Q: What does TM give for Sr2AlInBi4 in Pmma (remark: doubtful: it includes the strain energy of another functional's geometry)?
A: The formation energy is -0.40 eV/atom.

Q: What does vdW-DF give for Y substituting for La in La3IrIn3Sn2 in P-62m (11.1% Y)?
A: The density of states within about 0.4 eV of the Fermi level is 0.424 states/eV per atom.